Calculated properties

DFT-r2SCAN run on (10-11)-oriented ordered Ga0.5Al1.5O3 surface [R-3], outermost layer AlO, subsurface O and AlO, from the bulk band edges finished: electron affinity = 1.56 eV
DFT-HSE06 run on LiMgInMo3O12 [P-1], (010) surface, ending in O over 2 O and Mo, from the bulk band edges finished: electron affinity = 4.86 eV
r2SCAN+U run on InAlVF6 [P312], (2-1-14) surface, ending in F over InAlVF4, from the bulk band edges finished: electron affinity = 2.53 eV
DFT-HSE06 run on (11-20)-oriented w-boron nitride surface [P63mc], outermost layer BN, subsurface BN, from the bulk band edges finished: electron affinity = 0.75 eV; vs observed: BN (cubic, F-43m): electron affinity = -0.3 eV
DFT-HSE06 run on (010)-oriented sodium gallium hydride surface [Cmcm], outermost layer 2 H, subsurface NaGa, from the bulk band edges finished: electron affinity = 1.43 eV
DFT-r2SCAN run on B-Ta2O5 [C2/c], (20-1) surface, ending in O over O (out of 3 O), Ta, O, 2 O (out of 3 O) and Ta, from the bulk band edges finished: electron affinity = 5.98 eV; vs observed: Ta2O5 (phase not stated): electron affinity = 3.2 eV
DFT-HSE06 run on (101)-oriented K2NiF4-type La2NiO4 surface, outermost layer O, subsurface La, from the bulk band edges finished: electron affinity = 1.58 eV
DFT-HSE06 run on (100)-oriented W6PCl17 surface [C2], outermost layer Cl, subsurface 3 Cl, from the bulk band edges finished: electron affinity = 5.35 eV
DFT-HSE06 run on (103)-oriented Ag2HgSiSe4 surface [I-42m], outermost layer Ag, subsurface Se, from the bulk band edges finished: electron affinity = 4.97 eV
DFT-r2SCAN run on (311)-oriented half-Heusler TaCoSn surface, outermost layer Sn, subsurface Ta, from the bulk band edges finished: electron affinity = 3.68 eV
DFT-r2SCAN run on gallium aluminum oxide Ga2Al4O9 [P-3c1], (10-10)-oriented surface, outermost layer O, subsurface Al2O2, from the bulk band edges finished: electron affinity = 2.48 eV
DFT-HSE06 run on (001)-oriented tetragonal Ru2Ge3 surface, outermost layer half a plane of RuGe2, subsurface Ru, from the bulk band edges finished: electron affinity = 3.66 eV
DFT-r2SCAN run on lanthanum yttrium tantalum oxide LaY2TaO7 [Cmcm], (110)-oriented surface, outermost layer half a plane of O, subsurface 2 O and Y, from the bulk band edges finished: electron affinity = 2.15 eV
DFT-r2SCAN run on copper gallium aluminum selenide Cu3GaAl2Se6 [C2], (001)-oriented surface, outermost layer CuAlSe2, subsurface CuGaSe2, CuAlSe2 and CuAlSe2, from the bulk band edges finished: electron affinity = 4.11 eV
r2SCAN+U run on (210)-oriented CoSb2O4 surface [P42/m], outermost layer half a plane of Co, subsurface SbO2, from the bulk band edges finished: electron affinity = 3.21 eV
DFT-HSE06 run on (001)-oriented Cu2Al2Te3S surface [C2], outermost layer Cu, subsurface Te, from the bulk band edges finished: electron affinity = 3.34 eV